Simulation summary

SG4 gives the (010) face of Al1 Cu2 Pt1 (space group C2/m) (slab thickness = 8.3 Å) (remark: doubtful) a DOS near EF (about ±0.2 eV) of 0.395 states/eV per atom.
HSE06 predicts that the (100) face of Bi1 Pd4 Pt4 (space group I4/mmm) (slab thickness = 8.5 Å) (remark: doubtful: the average over energy may be far from the value at the Fermi level itself, and can even change the other way) has a DOS near EF (about ±0.2 eV) of 0.514 states/eV per atom.
LDA predicts that a sheet of SnReS4 (space group Pmma) (2 layers) has a DOS near EF (about ±0.2 eV) of 0.405 states/eV per atom.
PBEsol gives a (11-20)-cut slab of ordered W0.5Mo0.5Ge (thickness ≈ 10 Å, Si substituted for the outermost Ge) a DOS near EF (about ±0.2 eV) of 0.606 states/eV per atom.
LDA gives Mg2La2Sb2N (space group I4/mmm) a DOS near EF (about ±0.2 eV) of 0.312 states/eV per atom.
PBEsol gives the (100) face of Al3 Mn1 (space group P42/mnm) (slab thickness = 9.3 Å) a DOS near EF (about ±0.2 eV) of 0.527 states/eV per atom, a spin polarization near EF of -2.96 % and a largest on-site spin moment of 2.576 μB.
r²SCAN gives a (001)-cut slab of As2 Ba1 Ir1 (about 11 Å thick, orientation given in the ordered crystal's axes, with ruthenium in place of the outermost iridium) a DOS near EF (about ±0.2 eV) of 0.408 states/eV per atom.
MVS predicts that Au3 Sb2 (space group Pbam) (remark: doubtful) has a DOS near EF (about ±0.2 eV) of 0.333 states/eV per atom.
PBEsol gives the (100) face of Al2 Cu1 Ni3 (space group Cmmm) (slab thickness = 5.2 Å) a DOS near EF (about ±0.2 eV) of 0.736 states/eV per atom.
PBEsol predicts that a (010)-cut slab of Hf2 Si1 Zn1 (about 9 Å thick, orientation given in the ordered crystal's axes, with gallium in place of the outermost zinc) has a DOS near EF (about ±0.2 eV) of 0.693 states/eV per atom.
PBEsol predicts that the (110) face of Fe4 Ga1 Ti3 (space group P4/mmm) (slab thickness = 8.2 Å) has a DOS near EF (about ±0.2 eV) of 0.959 states/eV per atom, a spin polarization near EF of -49.34 % and a largest on-site spin moment of 1.595 μB.
BEEF-vdW predicts that Co2 Fe2 Ni1 Pt1 (space group P-3m1) has a DOS near EF (about ±0.2 eV) of 0.539 states/eV per atom, a spin polarization near EF of -52.85 % and a largest on-site spin moment of 2.740 μB.
PBEsol gives the (110) face of C1 N3 Zr4 (space group P4/mmm) (slab thickness = 6.9 Å) (remark: doubtful) a DOS near EF (about ±0.2 eV) of 0.224 states/eV per atom.
r²SCAN+rVV10 gives the (11-20) face of Ba1 Ni3 (space group R-3m) (slab thickness = 8.1 Å) (remark: doubtful: the cells may be in different spin or electronic states, so their differences needn't come from the stated change) a DOS near EF (about ±0.2 eV) of 1.252 states/eV per atom.
LDA gives Br6 Cu1 Pd1 (space group C2/m) a DOS near EF (about ±0.2 eV) of 0.568 states/eV per atom and a largest on-site spin moment of 0.000 μB.
PBEsol gives N2 Sc1 Ta1 (space group P63/mmc) a DOS near EF (about ±0.2 eV) of 0.022 states/eV per atom.